DFT-PBEsol predicts that the lithium platinum fluoride Li₂PtF₆ (P4₂/mnm) (+2% equibiaxial strain in (001)) (remark: doubtful) has a mean electron mass of 2.34 electron masses. DFT-PBEsol predicts that the magnesium cadmium zinc sulfide MgCd₃Zn₂S₆ (P3m1) has a mean electron mass of 0.16 electron masses. MS2 gives Li₂GeMoO₆ (R3̄) (remark: doubtful) a mean electron mass of 1.17 electron masses. PBE+D3(BJ) gives Ge5SiN8 (R-3m) a mean electron mass of 0.40 electron masses. PBE+D3(BJ) gives ScSb₃SeTe₅ (Cm) (remark: doubtful) a mean electron mass of 0.32 electron masses. GLLB-SC gives the magnesium zinc selenide MgZnSe₂ (Cm) (-1.2% strain applied along the [001] axis) a mean electron mass of 0.19 electron masses. DFT (r2SCAN) predicts that BaSrZr2O6 (Pmm2) (-1% uniaxial strain along [010]) has a mean electron mass of 0.70 electron masses. DFT (r2SCAN) predicts that the yttrium scandium indium nitride YSc₆InN₈ (Cmmm) has a mean electron mass of 0.31 electron masses. PBEsol+D3 gives GaAlSbAs (R3m) (remark: doubtful) a mean electron mass of 0.10 electron masses. DFT (r2SCAN) gives the barium scandium niobium oxide Ba₂ScNbO₆ (P4/mmm) (+3% strain applied along the [110] axis) (remark: doubtful) a mean electron mass of 0.48 electron masses. DFT-PBE predicts that HfTi3O8 (Cmmm) (-1% uniaxial strain along [100]) (remark: doubtful) has a mean electron mass of 1.08 electron masses. DFT-PBE gives HfZr3O8 (Immm) (remark: doubtful) a mean electron mass of 0.84 electron masses.